r2SCAN+rVV10 run on tetragonal (P42/nmc) phase of ZrO2 doped with Sr on 6.25% of cation sites, with 3.12% of the O sites vacant for charge compensation, on a (111) polar-phase template at -2% epitaxial strain, in its own energetically favored orientation, one Zr30Sr2O62 quasirandom configuration finished: mean bond length of Sr = 2.453 Å, mean bond length of O = 2.156 Å